Simulation summary

LDA predicts that an Al-for-Si substitution (AlSi) (9-fold site) in Zr5Si3 (Fmmm, #69) (1 of 12 replaced) (remark: doubtful: it includes the strain energy of another functional's geometry) has an energy of substitution of 1.48 eV.
r2SCAN predicts that an As-for-Ge substitution (AsGe) (site 1 of 3) in Ca2Pt3AuGe4 (C222, #21) (1 of 12 replaced) has an energy of substitution of 0.12 eV.
rVV10 predicts that a Cr-for-Sn substitution (CrSn) (site 1 of 2) in SnS2 (R-3m, #166) (1 of 12 replaced) has an energy of substitution of 0.05 eV.
HSE06 predicts that a Se-for-Te substitution (SeTe) (4-fold site) in Sc3Te4 (P-1, #2) (1 of 20 replaced) (remark: doubtful: it includes the strain energy of another functional's geometry) has an energy of substitution of -0.73 eV.
r2SCAN+D3(BJ)-ATM predicts that an In-for-Sn substitution (InSn) in Mg9GaSn2 (P4/mmm, #123) (1 of 8 replaced) has an energy of substitution of 0.23 eV.
MACE-MPA-0 (machine-learned potential) gives a Ta-for-Y substitution (TaY) (site 2 of 2) in Y3Pd12In (P4/mmm, #123) (1 of 6 replaced) an energy of substitution of 1.17 eV.
r2SCAN predicts that a Li-for-Ga substitution (LiGa) in chalcopyrite AgGaTe2 (1 of 8 replaced) has an energy of substitution of 0.27 eV.
TM gives a Ru-for-Bi substitution (RuBi) in SrBi2O6 (P-31m, #162) (1 of 6 replaced) an energy of substitution of 0.03 eV.
r2SCAN gives B substituting for C in gamma-MoC (P-6m2) (1 in 18) an energy of substitution of 0.73 eV.
rVV10 predicts that an Al-for-Cd substitution (AlCd) in Cd2SnBr6 (C2/m, #12) (1 of 8 replaced) (remark: doubtful: the cell may not be fully relaxed) has an energy of substitution of 0.90 eV.
r2SCAN gives an In-for-Mg substitution (InMg) in Mg2LaPt (Cmcm, #63) (1 of 12 replaced) an energy of substitution of -0.56 eV.
TM predicts that Cd substituting for Ag in Ti2Pd3Ag (P4mm) (1 in 4) (remark: doubtful: it includes the strain energy of another functional's geometry) has an energy of substitution of -0.21 eV.
r2SCAN+SOC predicts that a Ga-for-Au substitution (GaAu) (14-fold site) in CaNi4Au8 (C2/m, #12) (1 of 16 replaced) (remark: doubtful: it includes the strain energy of another functional's geometry) has an energy of substitution of -0.33 eV.
HSE06 gives a Pb-for-In substitution (PbIn) (site 2 of 2) in Y2ScIn3Se6 (C2/m, #12) (1 of 12 replaced) (remark: doubtful: it includes the strain energy of another functional's geometry) an energy of substitution of 1.13 eV.
optB88-vdW predicts that Sn substituting for Sb (next to 6 Te) in Sb4S3SeTe2 (Cm) (1 in 12) has an energy of substitution of -0.12 eV.
PBEsol gives Mg substituting for Li (site 1 of 2) in Li2ZnGeSe4 (Pc) (1 in 8) an energy of substitution of 0.66 eV.
PET-OMat-S (machine-learned potential) gives a Pt-for-Ru substitution (PtRu) in Ru2AlSi (P4/mmm, #123) (1 of 16 replaced) an energy of substitution of -0.71 eV.
PBEsol gives an In-for-vanadium substitution (In_V) in Ba2VS4 (I4/mmm, #139) (1 of 5 replaced) an energy of substitution of 1.84 eV.
r2SCAN gives a Sb-for-Ta substitution (SbTa) in 2H-TaSe2 (P6_3/mmc, #194) (1 of 8 replaced) (remark: doubtful: it includes the strain energy of another functional's geometry) an energy of substitution of 3.54 eV.
PBEsol gives an Al-for-Ga substitution (AlGa) in Ti3GaC (R-3m, #166) (1 of 7 replaced) an energy of substitution of 0.24 eV.
PBEsol predicts that a Li-for-Ni substitution (LiNi) in CoPtNiAl3 (P4/mmm, #123) (1 of 8 replaced) has an energy of substitution of 1.02 eV.
MS1 gives a Ba-for-Hf substitution (BaHf) (12-fold site) in Hf5Te4 (I4/m, #87) (1 of 15 replaced) an energy of substitution of 3.25 eV.
r2SCAN predicts that a Nb-for-La substitution (NbLa) in orthorhombic perovskite LaGaO3 (1 of 8 replaced) (remark: doubtful: it includes the strain energy of another functional's geometry) has an energy of substitution of 6.10 eV.
r2SCAN+rVV10 gives a H-for-Ga substitution (HGa) in InGaZnO4 (R3m, #160) (1 of 4 replaced) an energy of substitution of 6.27 eV.